Simulation summary

We ran DFT (r2SCAN) on Al (Fm-3m, no. 225) (pure shear stress on the (111) plane in the [11-2] direction) (remark: this method missed its lab check; in r2SCAN an instability sets in before the peak) and found that its theoretical strength in shear τ<sub>th</sub> (first local maximum of the Cauchy stress) is 4.15 GPa and its τ<sub>ideal</sub>/G is 0.102.
We ran DFT-PBEsol on an ordered alloy with C on 1 of 32 Si sites in Si (Fd-3m) (neutral Si31C cell of symmetry I-43m, in shear on (111) along [11-2], other stresses relaxed) (remark: not checked against measurements; earlier instabilities weren't tested) and found that its theoretical strength in shear τ<sub>th</sub> (first local maximum of the Cauchy stress) is 6.57 GPa, its engineering shear strain γ<sub>m</sub> corresponding to the stress maximum is 26.5 % and its Δτ<sub>ideal</sub>/τ<sub>ideal</sub>(pure host) is -1.9 %.
When an ordered substitutional alloy with Ga occupying 1/4 of the Al sites in AlN (P6<sub>3</sub>mc, no. 186) (wurtzite-derived Al<sub>3</sub>GaN<sub>4</sub> cell in P3m1, no net charge, (0001) planes fully occupied by gallium, shear loading along [-12-10] on (10-10), relaxed so that only the applied shear stress remains) is calculated with RPBE (remark: not checked against measurements; earlier instabilities weren't tested), the theoretical strength in shear τ<sub>th</sub> (first local maximum of the Cauchy stress) is 18.4 GPa, the engineering shear strain γ<sub>m</sub> corresponding to the stress maximum is 24.5 % and the Δτ<sub>ideal</sub>/τ<sub>ideal</sub>(pure host) is 2.3 %.
We ran DFT (r2SCAN) on TiSi2 (Fddd) (C54 structure, axes b < a < c, in shear on (001) along [100], other stresses relaxed) (remark: this method missed its lab check) and found that its theoretical strength in shear τ<sub>th</sub> (first local maximum of the Cauchy stress) is 16.3 GPa and its τ<sub>ideal</sub>/G is 0.207.
We ran DFT-PBEsol on an ordered substitutional alloy with Zn occupying 1/8 of the Ga sites in GaAs (F-43m, no. 216) (F-43m Ga<sub>7</sub>ZnAs<sub>8</sub> cell, zero net charge, (111)[11-2] shear deformation with all other strains free to relax) (remark: not checked against measurements; earlier instabilities weren't tested) and found that its theoretical strength in shear τ<sub>th</sub> (first local maximum of the Cauchy stress) is 4.93 GPa, its engineering shear strain γ<sub>m</sub> corresponding to the stress maximum is 31.5 % and its Δτ<sub>ideal</sub>/τ<sub>ideal</sub>(pure host) is -2.2 %.
When Fe (Im-3m) (in shear on (110) along [1-10], other stresses relaxed) is calculated with DFT (r2SCAN) (remark: the same calculation in PBEsol missed its lab check; functionals differ widely for this metal), the theoretical strength in shear τ<sub>th</sub> (first local maximum of the Cauchy stress) is 6.48 GPa.
We ran DFT (r2SCAN) on WSi2 (I4/mmm) (C11b structure, in shear on (110) along [1-11], other stresses relaxed) (remark: this method missed its lab check) and found that its theoretical strength in shear τ<sub>th</sub> (first local maximum of the Cauchy stress) is 30.7 GPa and its τ<sub>ideal</sub>/G is 0.149.
When Ge (Fd-3m) (in shear on (111) along [1-10], other stresses relaxed) is calculated with DFT-PBEsol (remark: the same calculation in r2SCAN missed its lab check), the theoretical strength in shear τ<sub>th</sub> (first local maximum of the Cauchy stress) is 5.52 GPa.
When RuAl (Pm-3m, no. 221) (pure shear stress on the (123) plane in the [11-1] direction) is calculated with DFT (r2SCAN) (remark: this method missed its lab check; run without spin, though a magnetic state lies lower at the highest stress; in r2SCAN an instability sets in before the peak), the theoretical strength in shear τ<sub>th</sub> (first local maximum of the Cauchy stress) is 20.9 GPa and the τ<sub>ideal</sub>/G is 0.203.
We ran DFT-PBEsol on W (Im-3m, no. 229) (pure shear stress on the (001) plane in the [100] direction) (remark: the same calculation in r2SCAN missed its lab check) and found that its theoretical strength in shear τ<sub>th</sub> (first local maximum of the Cauchy stress) is 29.3 GPa.
We ran DFT-PBEsol on LiNbO<sub>3</sub> (R3c, no. 161) (LiNbO<sub>3</sub> structure, sheared on the (0001) plane in the [1-100] direction, all other stresses zero) (remark: the same calculation in r2SCAN missed its lab check) and found that its theoretical strength in shear τ<sub>th</sub> (first local maximum of the Cauchy stress) is 6.08 GPa.
We ran DFT-PBEsol on ZnO (P63mc) (wurtzite structure, in shear on (10-10) along [-12-10], other stresses relaxed) (remark: the same calculation in r2SCAN missed its lab check) and found that its theoretical strength in shear τ<sub>th</sub> (first local maximum of the Cauchy stress) is 6.91 GPa.
When an ordered alloy with Ga on 1 of 4 In sites in InP (F-43m) (neutral In3GaP4 cell of symmetry P-43m, in shear on (111) along [11-2], other stresses relaxed) is calculated with DFT-PBEsol (remark: not checked against measurements; earlier instabilities weren't tested), the theoretical strength in shear τ<sub>th</sub> (first local maximum of the Cauchy stress) is 4.36 GPa, the engineering shear strain γ<sub>m</sub> corresponding to the stress maximum is 31.5 % and the Δτ<sub>ideal</sub>/τ<sub>ideal</sub>(pure host) is 9.5 %.
We ran RPBE on ZrN (Fm-3m, no. 225) (pure shear stress on the (001) plane in the [110] direction) (remark: the same calculation in r2SCAN missed its lab check) and found that its theoretical strength in shear τ<sub>th</sub> (first local maximum of the Cauchy stress) is 26.8 GPa.
When C (Fd-3m, no. 227) ((111)[11-2] shear with a fixed superimposed hydrostatic pressure of 8 GPa, other stresses relaxed to their hydrostatic values, stress and strain in excess of the hydrostatic preload) is calculated with RPBE (remark: not checked against measurements), the theoretical strength in shear τ<sub>th</sub> (first local maximum of the Cauchy stress) is 92.9 GPa and the engineering shear strain γ<sub>m</sub> corresponding to the stress maximum is 32.5 %.
We ran DFT (r2SCAN) on ZrB<sub>2</sub> (P6/mmm, no. 191) (AlB<sub>2</sub> structure, sheared on the (11-20) plane in the [0001] direction, all other stresses zero) (remark: this method missed its lab check; in r2SCAN an instability sets in before the peak) and found that its theoretical strength in shear τ<sub>th</sub> (first local maximum of the Cauchy stress) is 48.6 GPa and its τ<sub>ideal</sub>/G is 0.189.